DFT results

When BaCdIn2Pb (I4mm) is calculated with r2SCAN, from the optical spectrum, the ω$_{p}$,intra is 3.43 eV. When Ca$_{2}$Mg$_{2}$Pd (I4/mmm, tetragonal) is calculated with r2SCAN, from the optical spectrum, the ω$_{p}$,intra is 5.40 eV. We ran PBEsol, from the optical spectrum on Sr$_{2}$PtSiC$_{6}$ (P$\bar{6}$m2, hexagonal) (wavelength: 633, thickness: 10) and found that its ω$_{p}$,intra is 4.12 eV. We ran r2SCAN+rVV10, from the optical spectrum on PtZnSn (R-3m) and found that its ω$_{p}$,intra is 7.25 eV. We ran r2SCAN, from the optical spectrum on K$_{2}$Mg$_{2}$BiSb$_{2}$ (P4/nmm, tetragonal) and found that its ω$_{p}$,intra is 4.02 eV. We ran r2SCAN, from the optical spectrum on AgO (P4$_{2}$/mmc, tetragonal) and found that its ω$_{p}$,intra is 3.34 eV. When TaVP (I4/mmm, tetragonal) (wavelength: 450, thickness: 10) is calculated with PBEsol, from the optical spectrum, the ω$_{p}$,intra is 4.57 eV. When Ta$_{3}$WS$_{8}$ (P6$_{3}$/mmc, hexagonal) is calculated with r2SCAN, from the optical spectrum, the ω$_{p}$,intra is 1.71 eV.